First-principles data

KSr3PtO6 in R-3c by r2SCAN => Curie temperature TC 134 K, T_MFA 183 K, Curie–Weiss θ 183 K, energy width of the spin-wave spectrum 189 meV
Zr4Rh3Ir intermetallic in I4/mmm by r2SCAN => calculated band gap 0.00 eV